Simulation summary

non-crystalline SiO2 with 4.1 surface OH groups per square nanometer, reaction O-[C3H9Si]* + Mo(MeCp)(CO)2(NO) → O-Mo(CO)2(NO)* + [C3H9Si]MeCp (Mo(MeCp)(CO)2(NO) = dicarbonyl(methylcyclopentadienyl)(nitrosyl)molybdenum) at a full inhibitor layer of (dimethylamino)trimethylsilane (bound by SiMe3(NMe2) + H* → SiC3H9* + C2H7N; 2.8 per nm²), less one molecule per cell,, 1.45 nm² cell, gas at 10 Pa
functional: transition-state theory on optB88-vdW//r²SCAN+rVV10
remark: not checked against measurements; a higher saddle may lie on the way; an unconfirmed saddle; one patch of a glass that a learned potential made; the slab has a lower form; with estimated vibrations
log10 of the net rate per site in s⁻¹, ignoring competing reactions (150 °C): -34.8
log10 of the net rate per site in s⁻¹, ignoring competing reactions (250 °C): -28.4
log10 of the net rate per site in s⁻¹, ignoring competing reactions (350 °C): -24.0